Calculated properties

pyrochlore Lu2Hf2O7 (Fd-3m); r2SCAN+rVV10; Hill-averaged shear modulus GH: 104.2 GPa; polycrystalline Young's modulus (Hill): 264.6 GPa; C11: 348.9 GPa; C12: 112.7 GPa; C44: 95.80 GPa
Sr3Si2P4 (C2/c); SevenNet-l3i5 (machine-learned potential); Hill-averaged shear modulus GH: 25.16 GPa; polycrystalline Young's modulus (Hill): 64.07 GPa; Poisson's ratio from the Hill-averaged bulk and shear moduli: 0.273; polycrystalline longitudinal elastic wave velocity vl: 4.989 km s⁻¹; transverse elastic wave velocity in the polycrystal: 2.787 km s⁻¹; Debye temperature from elastic constants: 314.9 K
InCu₂Sb (P-6m2); SevenNet-0 (machine-learned potential); Hill-averaged shear modulus GH: 15.61 GPa; polycrystalline Young's modulus (Hill): 43.80 GPa; C11: 93.42 GPa; C12: 74.93 GPa; C13: 56.34 GPa; C33: 115.1 GPa
Mg₂Pd₃O₈ (P6₃mc); PBEsol; Hill-averaged shear modulus GH: 52.92 GPa; polycrystalline Young's modulus (Hill): 140.5 GPa; C11: 272.3 GPa; C12: 134.1 GPa; C13: 91.70 GPa